Calculated properties

Crystal	Space group	System	Theory	Result
NiAlCl$_{6}$	C2/m, No. 12	-	r2SCAN+rVV10	volume 21.2 Å³/atom
Pt$_{6}$GaSn	Fm$\bar{3}$m, No. 225	at 9 GPa	hybrid DFT (HSE06)	density of states within about 0.2 eV of the Fermi level 0.344 states/eV per atom